Simulation summary

Crystal; System; Method; Remark; Result
α-cristobalite SiO2(101) with 4.9 Si-H per nm²; etch step (*O)3SiH + HF(g) + H2O(g) → (*O)2SiHF + *OH + H2O(g) (HF breaking the Si-O back bond, with H2O as the proton's relay), 1.63 nm² cell; rev-vdW-DF2//r²SCAN+rVV10; "r2SCAN+rVV10 missed its lab check on barriers; a better way to the gas may need less"; maximum energy increase from any state to any later state along the reaction path, counting desorption 0.91 eV
N diffusion toward the bulk at the Si-terminated IrSi(011) surface; axis order b < a < c, weakest-bound atom of the adsorbed N layer, 5.1 nm⁻² or 4 per cell, with the others on the surface, most stable surface site to most stable site (depth ≤ 2.15 Å); r²SCAN+rVV10 on rescaled rev-vdW-DF2 geometries; "not checked against measurements; the layer reconstructs the surface, and other reconstructions may be lower; metastable, as a structure with two adatoms bonded lies lower; a whole plane shifted sideways, so it may depend on the slab's size; the saddle leads to a state with another adatom moved"; overall barrier height excluding zero-point energy 2.65 eV
a-InGaZnO4 surface, OH coverage 6.9 nm⁻²; "reaction O-H* + O-Zr(C5H5)(NMe2)2* → (O)2Zr(C5H5)(NMe2)* + HNMe2 (later ligand exchange; following O-H* + ZrCp(NMe2)3 → O-Zr(C5H5)(NMe2)2* + HNMe2; the grafted Zr is bonded to two O of the surface), lateral cell area of 1.16 nm²"; RPBE//r²SCAN+rVV10; "r2SCAN+rVV10 missed its lab check on barriers; a higher saddle may lie on the way; may be largely strain; one patch of a glass that a learned potential made; the path ends above the lowest product, and the step's own rise may be far lower"; energetic span δE, max(E_j − E_i) with state j after state i, desorption included 1.32 eV
(100) HfF4; "ligand transfer F* + Al(CH3)3 → CH3* + AlF(CH3)2, which hands CH3 to a top Hf atom (originally bonded to 6 F; already with 2 CH3 in place of as many F), A = 1.52 nm² per surface cell"; rev-vdW-DF2//r²SCAN+rVV10; "r2SCAN+rVV10 missed its lab check on barriers; a higher saddle may lie on the way; a lower path may exist; the barrier may be largely the molecule's release from another site; the ligand ends on another atom; the product has a lower form; the saddle covers only part of the step; the saddle may be that of another motion"; highest overall barrier between any state and a later state, with the desorption step counted 2.26 eV
a-HfO2 surface, OH coverage 6.7 nm⁻²; reaction O-H* + Ta(NtBu)(NEt2)3 → O-Ta(NtBu)(NEt2)2* + HNEt2 (first ligand exchange), lateral cell area of 1.19 nm²; rev-vdW-DF2//r²SCAN+rVV10; "r2SCAN+rVV10 missed its lab check on barriers; a barrierless path may exist; one patch of a glass that a learned potential made; other bonds change too"; energetic span δE, max(E_j − E_i) with state j after state i, desorption included 0.53 eV
outward hopping of F atoms at the Al-terminated (001) facet of θ-CuAl2; F adlayer at 9.6 at./nm² (7 at./cell), only the most weakly held atom starting below the surface, from its energetically preferred site within a depth of 2.15 Å to its preferred surface site; rev-vdW-DF2; "not checked against measurements; the layer reconstructs the surface, and other reconstructions may be lower; a whole plane shifted sideways, so it may depend on the slab's size; metastable, as a structure with a displaced host atom lies lower; the saddle leads to a state with a displaced host atom"; "overall barrier height excluding zero-point energy 0.35 eV; ΔE_ZPE (transition state minus initial state) -0.01 eV"
hydroxylated m-ZrO2(001) (7.5 bridging OH nm⁻²); reaction O-H* + TaCl5 → O-TaCl4* + HCl (first ligand exchange), lateral cell size 1.07 nm²; HSE06-D3(BJ)//r²SCAN+rVV10; "r2SCAN+rVV10 missed its lab check on barriers; a higher saddle may lie on the way; a lower path may exist; the path ends above the lowest product, and the step's own rise may be far lower; the saddle may be that of another motion"; overall barrier height including desorption, max(E_j − E_i) over all states i and later states j 1.79 eV
I-covered Ti(0001) (0.8 I atoms per nm² on the terrace); etch step *Ti + *I → TiI(g) (the Ti is an adatom, and takes I from the terrace), A = 1.19 nm² per surface cell; rev-vdW-DF2//r²SCAN+rVV10; "not checked against measurements; its electronic state is in doubt; r2SCAN+rVV10's magnetism here may be an artefact; the open-shell product is less sure"; highest overall barrier between any state and a later state, with the desorption step counted 5.15 eV
fluorinated α-phase Al2O3(0001) with 10.2 F per square nanometre; ligand transfer F* + SiHCl(CH3)2 → Cl* + SiHF(CH3)2, which hands Cl to a top Al atom (originally bonded to 2 O and 2 F), A = 1.37 nm² per surface cell; rev-vdW-DF2//r²SCAN+rVV10; "r2SCAN+rVV10 missed its lab check on barriers; a more strongly bound state lies off this path; the starting site has a lower form"; highest overall barrier between any state and a later state, with the desorption step counted 0.50 eV
inward diffusion of F at the Si/Ti-terminated Ti5Si3(0001) surface; 2.1 F atoms/nm², from its most stable site on the surface to that up to 2.15 Å deep; rev-vdW-DF2; "not checked against measurements; not fully relaxed"; "overall barrier height excluding zero-point energy 1.93 eV; ΔE_ZPE (transition state minus initial state) 0 eV; preexponential factor A at 300 °C 4e+12 s⁻¹"
β-ZrF4(-111); ligand transfer F* + HCOOH → HCOO* + HF, which hands HCOO to a top Zr atom (originally bonded to 6 F), 1.80 nm² cell; r²SCAN+rVV10; "this method missed its lab check on barriers; the barrier may be largely the molecule's release from another site; the product has a lower form; the saddle may be that of another motion"; highest overall barrier between any state and a later state, with the desorption step counted 1.92 eV
hydroxyl-covered β-Ga2O3(010) surface bearing 5.8 terminal and 5.8 bridging OH groups nm⁻²; reaction O-H* + Ga(NEt2)3 → O-Ga(NEt2)2* + HNEt2 (first ligand exchange), lateral cell area of 1.37 nm²; HSE06-D3(BJ)//r²SCAN+rVV10; "r2SCAN+rVV10 missed its lab check on barriers; other bonds change too; the path ends above the lowest product, and the step's own rise may be far lower"; energetic span δE, max(E_j − E_i) with state j after state i, desorption included 1.79 eV
bare rutile SnO2(110); "etch step *OH + *OH → *O + H2O(g) (H2O forming from OH and a neighbouring OH; once the site has reacted with 2 HBr), 1.29 nm² cell"; rev-vdW-DF2//r²SCAN+rVV10; "not checked against measurements; a higher saddle may lie on the way; includes a rearrangement after desorption; sensitive to the slab's thickness; the initial surface may have a lower form"; maximum energy increase from any state to any later state along the reaction path, counting desorption 2.18 eV
hydroxylated wurtzite ZnO(10-10), with 3.0 terminal OH, 3.0 bridging OH and 3.0 H2O per nm²; reaction O-H* + SiH(NMe2)3 → O-SiH(NMe2)2* + HNMe2 (first ligand exchange), 1.34 nm² cell; r²SCAN+rVV10; "this method missed its lab check on barriers; a higher saddle may lie on the way; a lower path may exist; the path ends above the lowest product, and the step's own rise may be far lower"; energetic span δE, max(E_j − E_i) with state j after state i, desorption included 0.48 eV
ScF3(100) at its fivefold site; "ligand transfer F* + BCl3 → Cl* + BFCl2, which hands Cl to a top Sc atom (originally bonded to 5 F; already with 1 Cl in place of as many F), 1.62 nm² cell"; ωB97M-V//r²SCAN+rVV10; "r2SCAN+rVV10 missed its lab check on barriers; a higher saddle may lie on the way; a lower path may exist; other bonds change too; the barrier may be largely the molecule's release from another site; the product has a lower form; the saddle covers only part of the step; the saddle may be that of another motion"; highest overall barrier between any state and a later state, with the desorption step counted 1.48 eV
diffusion of subsurface N toward the Ru(10-11) surface; N overlayer of areal density 10.6 nm⁻² (7 atoms per cell), most weakly held atom rising from its optimal site 2.15 to 4.3 Å beneath the surface to its optimal site no more than 2.15 Å beneath it, remainder left adsorbed; r²SCAN+rVV10 on rescaled rev-vdW-DF2 geometries; not checked against measurements; overall barrier height excluding zero-point energy 0.75 eV
hydrogen-terminated diamond(111), one H atom per top C; etch step (*C)3CH + O(g) → (*C)3C• + OH(g) (O• taking H), A = 0.88 nm² per surface cell; HSE06-D3(BJ)//r²SCAN+rVV10 with a ωB97M-V cluster correction; "r2SCAN+rVV10 missed its lab check on barriers; a spin crossing wasn't calculated; no saddle was found; other bonds change too; semilocal DFT tends to lower or remove radicals' barriers; the barrier from the intact adsorbed state is unknown"; highest overall barrier between any state and a later state, with the desorption step counted 4.43 eV
GaF3(01-12) at its fivefold site; ligand transfer F* + SiCl3(CH3) → Cl* + SiFCl2(CH3), which hands Cl to a top Ga atom (originally bonded to 5 F), A = 2.01 nm² per surface cell; RPBE//r²SCAN+rVV10; "r2SCAN+rVV10 missed its lab check on barriers; a more strongly bound state lies off this path; the ligand ends on another atom"; highest overall barrier between any state and a later state, with the desorption step counted 0.89 eV
(0001) LaF3; "ligand transfer F* + AlCl(CH3)2 → CH3* + AlFCl(CH3), which hands CH3 to a top La atom (originally bonded to 9 F; already with 2 CH3 in place of as many F), A = 1.33 nm² per surface cell"; rev-vdW-DF2//r²SCAN+rVV10; "r2SCAN+rVV10 missed its lab check on barriers; a higher saddle may lie on the way; the ligand ends on another atom"; highest overall barrier between any state and a later state, with the desorption step counted 2.57 eV
adsorbate-free RuO2(110); "etch step *OH + *OH → *O + H2O(g) (H2O forming from OH and a neighbouring OH; once the site has reacted with 2 HBr), A = 1.18 nm² per surface cell"; r²SCAN+rVV10; "not checked against measurements; a better way to the gas may need less; r2SCAN+rVV10's magnetism here may be an artefact; the initial surface may have a lower form"; highest overall barrier between any state and a later state, with the desorption step counted 3.14 eV
inward diffusion of F at the Rh(111) surface; the most weakly bound atom of an adsorbed layer of 5.3 F atoms/nm² (3 per cell), with the others left on the surface, from its most stable site on the surface to that 2.15 to 4.3 Å deep; BEEF-vdW on rescaled rev-vdW-DF2 geometries; "not checked against measurements; a lower route may have been missed"; overall barrier height excluding zero-point energy 5.31 eV
inward diffusion of O at the Mo/Si-terminated tetragonal MoSi2(110) surface; the most weakly bound atom of an adsorbed layer of 9.3 O atoms/nm² (5 per cell), with the others left on the surface, from its most stable site on the surface to that up to 2.15 Å deep; rev-vdW-DF2; "not checked against measurements; a whole plane shifted sideways, so it may depend on the slab's size; the highest saddle may be that of a move along the surface; the saddle leads to a state with a displaced host atom; the saddle leads to a state with another adatom moved"; "overall barrier height excluding zero-point energy 1.23 eV; ΔE_ZPE (transition state minus initial state) -0.03 eV; preexponential factor A at 300 °C 9.1e+12 s⁻¹"
diffusion of F toward the bulk at the Co/Si-terminated CoSi2(110) surface; 4.9 fluorine adatoms per square nanometer (4 per cell), all left on the surface but the most weakly bound, which moves from its best surface site to its best buried site no deeper than 2.15 Å; rev-vdW-DF2; not checked against measurements; "overall barrier height excluding zero-point energy 4.02 eV; ΔE_ZPE (transition state minus initial state) -0.02 eV; preexponential factor A at 300 °C 2.4e+12 s⁻¹"
(2×1) Ge(100) with one hydrogen atom chemisorbed on each atom of the surface dimers; etch step (*Ge)2(*GeH)Ge• + Br2(g) → (*Ge)2(*GeH)GeBr + Br(g) (the dangling bond taking Br from Br2), 1.28 nm² slab model; rev-vdW-DF2//r²SCAN+rVV10; "r2SCAN+rVV10 missed its lab check on barriers; no saddle was found; other bonds change too; semilocal DFT tends to lower or remove radicals' barriers"; maximum energy increase from any state to any later state along the reaction path, counting desorption 1.33 eV